Simulation summary

tetragonal Sc2InN3 (space group I4/mmm), (110) surface, thickness t = 9.2 Å; DFT (PBEsol); computed band gap Eg 1.06 eV
orthorhombic HfZrO4 (space group Pban); hybrid DFT (HSE06); computed band gap Eg 5.93 eV
CdZnS2, (11-20) film, about 8 Å thick (on the ordered crystal's own axes), with Te for the outermost S; HSE06@PBE; computed band gap Eg 3.12 eV
zincblende GaP, (110) surface, thickness t = 15.6 Å; HSE06@PBE; computed band gap Eg 1.87 eV [measured: GaP (F-43m): band gap 2.3 eV (p-type)]